DFT results

According to DFT-r2SCAN, β′-NbRu has a mass density of 10.21 g cm⁻³, an energy above the lowest-energy combination of other phases of 81 meV atom⁻¹, an energy of cohesion of 6.57 eV per atom and a DOS(E_F) of 1.12 per eV per atom. According to DFT-r2SCAN, Ru15B24P (space group P3m1, no. 156) has a mass density of 7.98 g cm⁻³, an energy above the lowest-energy combination of other phases of 132 meV atom⁻¹, an energy of cohesion of 6.39 eV per atom and a DOS(E_F) of 0.26 per eV per atom. At the DFT-r2SCAN level, HfTaB2 (space group Pmmn, no. 59) shows a mass density of 13.17 g cm⁻³, an energy above the lowest-energy combination of other phases of 29 meV atom⁻¹, an energy of cohesion of 7.49 eV per atom and a DOS(E_F) of 0.46 per eV per atom. At the r2SCAN+rVV10 level, Ca2GaGeN (space group P2_1/m, no. 11) shows a mass density of 3.94 g cm⁻³, an energy above the lowest-energy combination of other phases of -20 meV atom⁻¹ and an energy of cohesion of 4.14 eV per atom. At the r2SCAN+rVV10 level, rorisite (calcium fluorochloride) shows a mass density of 3.11 g cm⁻³, an energy above the lowest-energy combination of other phases of -44 meV atom⁻¹ and an energy of cohesion of 5.07 eV per atom. At the DFT-r2SCAN level, Ca16PtSi7O32 (space group Cm, no. 8) shows a mass density of 3.30 g cm⁻³ and an energy of cohesion of 6.04 eV per atom. According to DFT-r2SCAN, calcium sulfate (CaSO4) (space group Cmcm, no. 63) has a mass density of 2.73 g cm⁻³, an energy above the lowest-energy combination of other phases of 40 meV atom⁻¹ and an energy of cohesion of 5.09 eV per atom. When CaSO4 (Cmcm) is measured, the density is 2.9 g/cm³ (anhydrite, given as specific gravity) and the cohesive energy is 4.9883 eV per atom (298.15 K, enthalpy of atomisation at 298 K). At the DFT-r2SCAN level, Ba2ZnN2 (space group I4/mmm, no. 139) shows a mass density of 5.43 g cm⁻³, an energy above the lowest-energy combination of other phases of -51 meV atom⁻¹ and an energy of cohesion of 3.63 eV per atom. At the DFT-r2SCAN level, Na2WO4 (space group Fd-3m) shows a mass density of 5.20 g cm⁻³, an energy above the lowest-energy combination of other phases of -78 meV atom⁻¹ and an energy of cohesion of 5.41 eV per atom. According to DFT-r2SCAN, VCoPt2 (space group P4/mmm, no. 123) has a mass density of 15.06 g cm⁻³, an energy above the lowest-energy combination of other phases of 30 meV atom⁻¹, an energy of cohesion of 5.62 eV per atom and a DOS(E_F) of 0.69 per eV per atom. At the DFT-r2SCAN level, CaIrB (space group Cmce, no. 64) shows a mass density of 7.49 g cm⁻³, an energy above the lowest-energy combination of other phases of 16 meV atom⁻¹, an energy of cohesion of 5.77 eV per atom and a DOS(E_F) of 0.29 per eV per atom. According to DFT-r2SCAN, CsNdS2 (space group P6_3/mmc, no. 194) has a mass density of 4.52 g cm⁻³ and an energy above the lowest-energy combination of other phases of -158 meV atom⁻¹. According to r2SCAN+rVV10, Ag2HgSnSe3S (space group P1) has a mass density of 6.37 g cm⁻³, an energy above the lowest-energy combination of other phases of 14 meV atom⁻¹ and an energy of cohesion of 2.97 eV per atom. According to DFT-r2SCAN, zinc hexafluorostannate (ZnSnF6) (space group R-3, no. 148) has a mass density of 4.66 g cm⁻³, an energy above the lowest-energy combination of other phases of -78 meV atom⁻¹ and an energy of cohesion of 3.90 eV per atom. At the r2SCAN+rVV10 level, Sc9O5Te5 (space group P4/n) shows a mass density of 5.26 g cm⁻³, an energy above the lowest-energy combination of other phases of 88 meV atom⁻¹, an energy of cohesion of 5.75 eV per atom and a DOS(E_F) of 0.52 per eV per atom. At the DFT-r2SCAN level, U2Re3Si5 (space group P4/mnc, no. 128) shows a mass density of 11.81 g cm⁻³, an energy above the lowest-energy combination of other phases of -41 meV atom⁻¹, an energy of cohesion of 6.19 eV per atom and a DOS(E_F) of 0.63 per eV per atom. At the DFT-r2SCAN level, Mn15Ni16Bi (space group Fm-3m, no. 225) shows a mass density of 8.01 g cm⁻³, an energy above the lowest-energy combination of other phases of 56 meV atom⁻¹, an energy of cohesion of 4.13 eV per atom and a DOS(E_F) of 0.69 per eV per atom. At the DFT-r2SCAN level, NaRhBi (space group P4/nmm, no. 129) shows a mass density of 8.01 g cm⁻³, an energy above the lowest-energy combination of other phases of 25 meV atom⁻¹, an energy of cohesion of 3.22 eV per atom and a DOS(E_F) of 0.75 per eV per atom. According to DFT-r2SCAN, wurtzite cadmium sulfide (space group P6_3mc, no. 186) has a mass density of 4.73 g cm⁻³ and an energy of cohesion of 2.81 eV per atom. In the lab, it shows a density of 4.82 g/cm³ (hexagonal, 298 K) and a cohesive energy of 538 kJ/mol (heats of formation). According to r2SCAN+rVV10, Na2GeSe3 (space group P2_1/c, no. 14) has a mass density of 3.80 g cm⁻³, an energy above the lowest-energy combination of other phases of -7 meV atom⁻¹ and an energy of cohesion of 3.29 eV per atom. When Na2GeSe3 (monoclinic, second modification) is measured, the density is 3.76 g/cm³ (experimental density). According to r2SCAN+rVV10, BiNb3Te3 (space group P6_3/m, no. 176) has a mass density of 7.84 g cm⁻³, an energy above the lowest-energy combination of other phases of 54 meV atom⁻¹, an energy of cohesion of 4.72 eV per atom and a DOS(E_F) of 0.36 per eV per atom. At the r2SCAN+U level, Zn4Cr3W(P2O7)4 (space group P1, no. 1) shows a mass density of 4.32 g cm⁻³ and an energy above the lowest-energy combination of other phases of 72 meV atom⁻¹. According to DFT-r2SCAN, Sr2LaTa3O11 (space group Immm, no. 71) has a mass density of 7.04 g cm⁻³, an energy above the lowest-energy combination of other phases of 24 meV atom⁻¹ and an energy of cohesion of 7.06 eV per atom. According to DFT-r2SCAN, Ti6ON2 (space group Pnnm, no. 58) has a mass density of 5.00 g cm⁻³, an energy of cohesion of 6.13 eV per atom and a DOS(E_F) of 0.347 per eV per atom. At the r2SCAN+rVV10 level, uranium dodecaboride (UB12) (space group Fm-3m, no. 225) shows a mass density of 5.93 g cm⁻³, an energy above the lowest-energy combination of other phases of -67 meV atom⁻¹, an energy of cohesion of 6.56 eV per atom and a DOS(E_F) of 0.25 per eV per atom. Experiment gives it a density of 5.82 g/cm³ (UB12 type, theoretical (X-ray) density). According to r2SCAN+rVV10, Hf2TaMn3 (space group Pbcm, no. 57) has a mass density of 11.82 g cm⁻³, an energy above the lowest-energy combination of other phases of 38 meV atom⁻¹, an energy of cohesion of 5.47 eV per atom and a DOS(E_F) of 0.64 per eV per atom. According to r2SCAN+rVV10, CdGaON (space group Pna2_1, no. 33) has a mass density of 6.57 g cm⁻³, an energy above the lowest-energy combination of other phases of 76 meV atom⁻¹ and an energy of cohesion of 3.95 eV per atom. At the r2SCAN+rVV10 level, YAsP4 (space group P21/m) shows a mass density of 3.82 g cm⁻³, an energy above the lowest-energy combination of other phases of 15 meV atom⁻¹ and an energy of cohesion of 4.25 eV per atom. At the r2SCAN+rVV10 level, Y4ZnTe3 (space group R-3m, no. 166) shows a mass density of 5.96 g cm⁻³, an energy above the lowest-energy combination of other phases of 74 meV atom⁻¹, an energy of cohesion of 4.56 eV per atom and a DOS(E_F) of 0.57 per eV per atom. At the r2SCAN+rVV10 level, Dy4Te3S4 (space group C2/m) shows a mass density of 6.43 g cm⁻³ and an energy above the lowest-energy combination of other phases of -3 meV atom⁻¹. According to DFT-r2SCAN, ZnTi4N3 (space group P63/mmc) has a mass density of 5.53 g cm⁻³, an energy above the lowest-energy combination of other phases of 26 meV atom⁻¹, an energy of cohesion of 5.87 eV per atom and a DOS(E_F) of 0.53 per eV per atom. At the DFT-r2SCAN level, diyttrium carbide electride shows a mass density of 4.53 g cm⁻³, an energy of cohesion of 5.71 eV per atom and a DOS(E_F) of 0.413 per eV per atom.